Task: estimate the CCSD(T)//ωB97X-D3(BJ) result for the gas-phase dissociative electron attachment e⁻ + IrMeF3 → IrF3 + CH3⁻ (remark: not checked against measurements; a ground state's spin is unsure).
Answer: thermochemical threshold energy at 0 K 2.06 eV

Q: What does harmonic transition-state theory on rev-vdW-DF2 give for Al(CH₃) + H → Al + CH₄ (all species adsorbed on W(110)) (remark: this method missed its lab check on barriers)?
A: The log10 of the forward rate constant in s⁻¹ (200 °C, per site at unit coverages) is -7.9, the log10 of the forward rate constant in s⁻¹ (300 °C, per site at unit coverages) is -4.2, the log10 of the forward rate constant in s⁻¹ (400 °C, per site at unit coverages) is -1.7 and the log10 of the backward rate constant in s⁻¹ (300 °C, per site at unit coverages) is 1.8.

Task: estimate the ωB97X-D3(BJ) result for the transition state of the gas-phase reaction Hf(MeCp)2(CH3)2 + Si(NH2)4 → Hf(NHSi(NH2)3)(MeCp)(CH3)2 + MeCpH (singlet path; second reactant: a molecular model of an amino group; surface modeled: silicon nitride; MeCpH: 1-methylcyclopentadiene) (remark: another of the model's groups binds in the highest saddle, which may lie too low).
Answer: H-C distance (forming bond) 1.40 Å and H-C Mayer bond order (forming bond) 0.51

Q: What does DFT-PBEsol give for polar orthorhombic (Pca21) Hf0.5Zr0.5O2 with S on 3.12% of the anion sites (stress-free, one quasi-random Hf16Zr16O62S2 cell, uniform polarization reversal through the tetragonal structure) (remark: the same calculation in r2SCAN+rVV10 missed its lab check; the tetragonal structure is distorted; real films switch at far lower fields)?
A: The intrinsic coercive field from the path's steepest slope (forward) is 15.5 MV/cm and the intrinsic coercive field from the path's steepest slope (backward) is 17.2 MV/cm.

Task: estimate the r²SCAN on r²SCAN+rVV10 geometries result for a Ti atom (in Cl3Ti; bonded to 3 Cl, and to 3 N of the surface) of the adsorbed product of the step N-H* + TiCl4 → N-TiCl3* + HCl on TiN(111), with a full layer of NH in the places of the next N (coverage 1.08 per nm²) (remark: an idealized termination; the product may have lower forms).
Answer: Bader charge of Ti (ground state) 2.04 e, Bader charge of Ti (with the core hole, counting its charge) 1.69 e and adsorbate's gain of Bader electrons with the core hole (which overstates the charge transfer) 1.23

Q: What does HSE06 on r²SCAN+rVV10 geometries give for polar orthorhombic (Pca21) ZrO2 with La on 6.25% of the cation sites and compensating vacancies on 1.56% of the O sites ((111) film at 0% biaxial strain, one quasi-random Zr30La2O63 cell) (remark: not checked against measurements)?
A: The theoretical band gap (counting any defect levels) is 4.91 eV.

Task: estimate the DFT-PBEsol result for Ca-doped SrTiO₃ perovskite (1 Ca replacing Sr per 8 f.u.) (stress-free, space group P1, pseudocubic axes a ≤ b ≤ c) (remark: the same calculation in PBEsol on the r2SCAN+rVV10 structure missed its lab check).
Answer: optical permittivity along a 6.11, optical permittivity along b 6.11 and optical permittivity along c 6.30

Q: What does HSE06 + Boltzmann transport with a constant relaxation time give for NbRh (Pmma) (r2SCAN structure, axes b < c < a) (remark: the same calculation in r2SCAN missed its lab check on Hall coefficients for a constant mean free path)?
A: The ordinary weak-field Hall coefficient at 295 K (negative if electron-like) (field along a) is 0.881 ×10⁻¹⁰ m³/C, the ordinary weak-field Hall coefficient at 295 K (negative if electron-like) (field along b) is 2.00 ×10⁻¹⁰ m³/C, the ordinary weak-field Hall coefficient at 295 K (negative if electron-like) (field along c) is 1.57 ×10⁻¹⁰ m³/C and the ordinary weak-field Hall coefficient at 295 K (negative if electron-like) (averaged over directions) is 1.49 ×10⁻¹⁰ m³/C.

Task: estimate the r²SCAN + T-matrix and Boltzmann transport result for chlorine substituting for phosphorus in zinc-blende indium(III) phosphide (F4̄3m) (charge +2, no free-carrier scattering, 1e20 defects/cm³, 300 K, relaxation-time approximation) (remark: this method missed its lab check on dopants that give free carriers; the defect's scattering is probably a little low).
Answer: phonon frequency (below which 50% of the heat is carried) 0.89 THz and phonon mean free path (below which 50% of the heat is carried) 530 nm

Q: What does r²SCAN-D4//ωB97X-D3(BJ) give for the gas-phase dissociative electron attachment e⁻ + GeMe2(OMe) → GeMe(OMe) + CH3⁻ (remark: not checked against measurements)?
A: The thermochemical threshold energy at 0 K is 1.64 eV.

Task: estimate the LAK on r²SCAN geometries result for an In atom (bonded to 6 O at 2.13 to 2.59 Å) in amorphous indium gallium zinc oxide with an atomic ratio of In:Ga:Zn = 2:2:1 (defect-free, quenched sample 8) (remark: such values missed their lab check, which had only other elements; a learned potential made the glass).
Answer: quadrupole coupling C_Q of ¹¹⁵In 167 MHz

Task: estimate the HISS + one-dimensional multiphonon theory with HSE06 coupling result for the nitrogen interstitial in monoclinic hafnia (P2₁/c) (net spin 0 μB at charge +1 and 1 μB at charge 0, in a metastable form at charge +1) (remark: a lower electronic state was found; one vibration describes it poorly; the host also self-traps holes; such values missed their lab check badly, and real capture can be far faster).
Answer: direct multiphonon capture cross-section at 300 K (hole capture at charge 0) 1.2e-18 cm²

Task: estimate the ωB97M-V//ωB97X-D3(BJ) result for F⁺ fragment ion production via e⁻ + TaF₃(NH₂) → TaF₂(NH₂) + F⁺ + 2e⁻ in the gas phase (remark: not checked against measurements).
Answer: thermochemical threshold energy at 0 K 23.16 eV

Q: What does r²SCAN-D4//ωB97X-D3(BJ) give for an intermediate of the gas-phase ligand exchange CoCp2 + AlCl3 → CoCpCl + AlCpCl2 (doublet, with both the old and the new bonds) (remark: not checked against measurements)?
A: The enthalpy at 298 K relative to the separated reactants is -45.4 kJ/mol.

Task: estimate the r²SCAN+rVV10 result for the Wulff shape of monoclinic (P21/c) ZrO2 (bare, built from the faces (-101), (-111), (001), (010), (011), (100), (101), (110), (111)) (remark: not checked against measurements).
Answer: area share of the (011) faces 0.0 %, area share of the (110) faces 3 % and area share of the (101) faces 0.0 %

Q: What does r²SCAN+rVV10 give for the band of the symmetric Si-Cl stretch of Cl bonded to Si (mixed with the skeletal bend at SiH bonded to two Cl and O; one mode per cell) at the reacting site after the step O-H* + SiHCl3 → O-SiHCl2* + HCl on amorphous SiO₂ with a surface OH density of 4.1 nm⁻² (1.5 nm² cell) (remark: such values missed their lab check in r2SCAN+rVV10; one small patch, and a learned potential made the glass; the product may have lower forms; less sure, as it couples to atoms that were held)?
A: The harmonic wavenumber is 504 cm-1 and the harmonic wavenumber with D in place of H is 496 cm-1.

Q: What does optB88-vdW//rev-vdW-DF2 give for the elementary step CH₂CCHC(CH₂)O* + * → CH₂C(O)CHCCH* + H* on Mo(110) (remark: the same calculation in rev-vdW-DF2 missed its lab check)?
A: The activation barrier from the adsorbed reactant is 0.46 eV.

Task: estimate the RPBE result for niobium substituting for silicon in nickel monosilicide (Pnma) (remark: not checked against measurements).
Answer: formation energy relative to that of Nb's most stable site (extreme Ni-rich limit, where a native defect costs no energy) 0.00 eV, formation energy relative to that of Nb's most stable site (extreme Si-rich limit, where a native defect costs no energy) 2.71 eV and formation energy relative to that of Nb's most stable site (chemical potentials midway between their two extremes) 0.84 eV

Task: estimate the DFT (LDA) result for zirconium-doped, cation-deficient GaN, hexagonal BN-like polymorph with planarity enforced, 6.25% dopant and 2.08% compensating vacancies on cation sites (stress-free, one quasi-random Ga44Zr3N48 cell) (remark: not checked against measurements).
Answer: lattice constant a 3.301 Å and lattice constant c 4.700 Å

Q: What does rev-vdW-DF2 give for the reaction RuCl2(CO)3* → RuCl2(CO)2* + CO* on Ru(0001) precovered with 9.8 H per nm² (1.02 nm² cell) (remark: this method missed its lab check on clean surfaces' barriers)?
A: The activation barrier from the adsorbed reactant is 0.12 eV, the energy of the transition state relative to the gas-phase reactant is -3.50 eV and the energy of the transition state less that on the clean surface, both relative to the gas is 1.14 eV.

Task: estimate the HSE06 (partly with r²SCAN force constants) + T-matrix and Boltzmann transport result for arsenic substituting for oxygen in monoclinic gallium(III) oxide (threefold (two tetrahedral Ga neighbors) O site, charge +1, no free-carrier scattering, 1e20 defects/cm³) (remark: the same calculation in r2SCAN missed its lab check on dopants that give free carriers; the defect's scattering is probably a little low).
Answer: mean phonon-defect scattering rate (1.5 THz) 5.2 ns⁻¹, mean phonon-defect scattering rate (2 THz) 99 ns⁻¹, mean phonon-defect scattering rate (3 THz) 120 ns⁻¹, mean phonon-defect scattering rate (4 THz) 130 ns⁻¹ and mean phonon-defect scattering rate (6 THz) 110 ns⁻¹

Task: estimate the r²SCAN with semicore states result for an In atom (bonded to 5 O at 2.06 to 2.26 Å) in InGaZnO₄ in the amorphous state (defect-free, quenched sample 1) (remark: such values missed their lab check, which had only other elements; a learned potential made the glass).
Answer: quadrupole coupling C_Q of ¹¹⁵In 334 MHz

Q: What does r²SCAN with spin–orbit coupling + Boltzmann transport give for YNi4Si (Cmmm) (with the a axis shorter than b) (remark: the same calculation in r2SCAN missed its lab check)?
A: The electron mean free path at 295 K, as ρλ over the phonon-limited resistivity (along a) is 7.72 nm, the electron mean free path at 295 K, as ρλ over the phonon-limited resistivity (along b) is 8.01 nm, the electron mean free path at 295 K, as ρλ over the phonon-limited resistivity (along c) is 6.90 nm, the current-weighted electron mean free path at 295 K (along a) is 8.64 nm, the current-weighted electron mean free path at 295 K (along b) is 9.18 nm and the current-weighted electron mean free path at 295 K (along c) is 7.79 nm.

Task: estimate the PBEsol ΔSCF on r²SCAN+rVV10 geometries result for a surface Ta atom (bonded to 5 N, and to Si of the adsorbate; 0.6 Å below the adsorbate-free surface's top heavy atom) beside reacted SiH2Cl2 (split into ClH2Si (on Ta) and Cl (on Ta)) on clean, distorted cubic TaN(100) surface (coverage 0.65 per nm²) (remark: its lab check passed, but had no case like this; the thin slab distorts; the surface is metastable, as it has a lower form; the slab is probably too thin, so it may be 0.4 eV off; other products may be lower).
Answer: core-level Ta 4f7/2 binding-energy shift (relative to the substrate's own line) -0.47 eV

Task: estimate the a mean-field microkinetic model on rev-vdW-DF2 (worse than guessing on published processes) result for thermal ALD growth of Rh on the Rh(111) surface by alternating (η5-C5H5)Rh(η4-C4H6) and O₂ pulses (doses: 10 Pa for 2 s then 100 Pa for 10 s, with 5 s purges) (remark: this model missed its lab check; the precursor already loosens a ligand as it lands; the model has no sink for the precursor's carbon, so any that stays limits growth; no growth of Rh, with solid C favoured; that may be false, as this functional puts deposition too far uphill).
Answer: net Rh growth per cycle (100 °C) 0.00 atoms/nm²

Task: estimate the DFT-r2SCAN result for silicon nitride (P6₃/m) (β-Si3N4-type structure, in shear on (01-10) along [0001], other stresses relaxed).
Answer: lowest phonon frequency (of the zone-centre optical modes, negative if imaginary, at 23.1% shear strain) 5.35 THz

Q: What does r²SCAN+rVV10 give for Cu_4 on clean Si(100)-p(2×2) with buckled dimers (lowest form found, unreacted with the surface) (remark: this method missed its lab check)?
A: The binding energy per atom against isolated adatoms (positive if bound) is 0.28 eV, the energy per atom relative to the bulk metal is 0.42 eV, the binding energy per atom against free atoms (positive if bound) is 3.72 eV and the energy to split into adsorbed clusters of 2 and 2 atoms is 0.73 eV.

Q: What does a mean-field microkinetic model on rev-vdW-DF2 (worse than guessing on published processes) give for thermal atomic layer deposition of IrAl on the Al/Ir-terminated IrAl(110) surface with Ir(acac)(CO)₂ followed by AlCl₃ and then H₂ (doses: 10 Pa for 2 s then 100 Pa for 10 s then 100 Pa for 10 s, with 5 s purges, acac: acetylacetonate) (remark: this model missed its lab check; growth from the precursor alone may be false; the model has no sink for the precursor's carbon, so any that stays limits growth; no growth of IrAl, with solid Al2O3 favoured; that may be false, as this functional puts deposition too far uphill; not yet steady)?
A: The net Al growth per cycle (100 °C) is -0.011 atoms/nm² and the net Ir growth per cycle (100 °C) is 0.049 atoms/nm².

Task: estimate the r²SCAN+rVV10 result for wurtzite AlN doped with 50% Sc on the cation sites (stress-free, one quasi-random Al24Sc24N48 cell, single domain).
Answer: clamped-ion piezoelectric constant e33 -0.36 C/m², internal-strain part of the piezoelectric constant e33 4.31 C/m² and clamped-ion elastic constant C33 317 GPa

Task: estimate the PBE0-D3(BJ) result for the gas-phase reaction TaCl4(NHtBu) → TaCl4 + NHtBu (remark: not checked against measurements).
Answer: bond dissociation enthalpy at 298 K 318.7 kJ/mol and reaction entropy at 298 K and 1 bar 190 J/(mol K)

Task: estimate the scalar-relativistic r²SCAN result for an isolated pair of neutral Ga and Xe atoms (lowest electronic state found, spin-unrestricted).
Answer: net number of unpaired spins (0.7 Å apart) 3, net number of unpaired spins (0.8 Å apart) 1, net number of unpaired spins (0.9 Å apart) 1, net number of unpaired spins (1 Å apart) 1, net number of unpaired spins (1.1 Å apart) 1 and net number of unpaired spins (1.2 Å apart) 1

Q: What does r²SCAN+rVV10 give for AlMe2Cl adsorbed on bare bixbyite Y2O3(111) (coverage 0.52 per nm², intact) (remark: not checked against measurements; partly dissociated, with a bond stretched by over 18%)?
A: The adsorption energy (against half a free [AlMe2Cl]2 molecule) is -2.88 eV.